Calculated properties

GaAuCu₂Se₄ in I4̄2m | DFT-r2SCAN | occupation n_3d per Cu atom 9.6 | centre of gravity of the occupied Cu 3d states with respect to the Fermi energy -2.35 eV | occupation n_5d per Au atom 9.6 | centre of gravity of the occupied Au 5d states with respect to the Fermi energy -3.74 eV | occupation n_4s per Ga atom 1.1 | centre of gravity of the occupied Ga 4s states with respect to the Fermi energy -7.53 eV
TiNb2Zn6 in P6/mmm | DFT-r2SCAN | principal component of the electric field gradient at the titanium site -8.71 ×10²¹ V/m² | electric field gradient asymmetry η at the titanium nucleus 0.00 | magnitude of e²qQ/h at the Ti site 52.0 MHz | highest zero-field quadrupole resonance frequency of the Ti nuclei 11.1 MHz | principal component of the electric field gradient at the niobium site -19.9 ×10²¹ V/m² | electric field gradient asymmetry η at the niobium nucleus 0.00
Al₁₂CaO₁₉ in P6₃mc | r²SCAN shifted to the HSE06 gap | RI at 589 nm (polarization ⊥ c) 1.73 | refractive index at 589 nm for light polarized along c 1.72 [experiment: Al12CaO19 (hexagonal, P63/mmc): refractive index = 1.757 (at 589 nm, in the basal plane), refractive index = 1.75 (at 589 nm, along c, very little SiO2, TiO2 and Fe2O3 impurity)]
C₁₃H₁₂Cl₂N₄OPb in P1̄ | r²SCAN+rVV10 | hole DOS mass m_dh 5.4 mₑ | effective DOS N_v (T = 300 K) 3.1e+20 per cm³ | energy offset between the first and second valence bands 0.02 eV
TlCrO3 in Pnma | r²SCAN+U | elastic tensor component C11 335 GPa | elastic tensor component C12 118 GPa | elastic tensor component C13 156 GPa | elastic tensor component C22 298 GPa | elastic tensor component C23 131 GPa | elastic tensor component C33 329 GPa
Al₂PtRu in P4/mmm | DFT-r2SCAN | optical reflectivity R at 450 nm 42 % | optical reflectivity R at 550 nm 47 % | optical reflectivity R at 633 nm 49 % | optical reflectivity R at 650 nm 48 %
AlGaZn₆Ba₂ in C2/m | DFT-r2SCAN | real part of the dielectric function at 633 nm -4.3 | imaginary part of the dielectric function at 633 nm 21
HfTeS in P3m1 | r²SCAN+rVV10 | ⟨q_Bader⟩(Hf) 2.01 e | ⟨q_Bader⟩(Te) -0.83 e | ⟨q_Bader⟩(S) -1.18 e
SnCl₄·5H₂O in C2/c | r²SCAN+rVV10 | ⟨q_Bader⟩(Sn) 2.32 e | ⟨q_Bader⟩(O) -1.26 e | ⟨q_Bader⟩(H) 0.64 e | ⟨q_Bader⟩(Cl) -0.62 e
AlHg₂CuSe₄ in I4̄ | r²SCAN+rVV10 | occupation n_3d per Cu atom 9.8 | occupied Cu 3d band center relative to the valence band maximum -1.54 eV | occupation n_5d per Hg atom 10 | occupied Hg 5d band center relative to the valence band maximum -7.02 eV | occupation n_3p per Al atom 1.7 | occupation n_4p per Se atom 4.8
SrNi5As3 in Cmcm | DFT-r2SCAN | ⟨q_Bader⟩(Sr) 1.40 e | ⟨q_Bader⟩(Ni) 0.03 e | ⟨q_Bader⟩(As) -0.51 e
GaSiTe₄ in I4̄ | r²SCAN+rVV10 | lightness (L*) 61 | CIELAB red-green coordinate a* -4 | b* -5 | C*_ab 6
C₆H₈ClCuN₂ in C2/c | r²SCAN+rVV10 | magnitude of e²qQ/h at the Cl site 12.5 MHz | highest zero-field quadrupole resonance frequency of the Cl nuclei 6.38 MHz
Al₃Rh₂La₂ in C2/m | DFT-r2SCAN | imaginary part of the interband dielectric function at 0.5 eV 59 | imaginary part of the interband dielectric function at 0.75 eV 50 | imaginary part of the interband dielectric function at 1 eV 36 | imaginary part of the interband dielectric function at 1.25 eV 26 | imaginary part of the interband dielectric function at 1.5 eV 23 | imaginary part of the interband dielectric function at 2 eV 16
GaZnCsAs₂ in C2/m | r²SCAN+rVV10 | V/N 28 Å^3/atom
Ni₂LiO₄ in Imma | r²SCAN+U | computed VBM–CBM gap 0.5 eV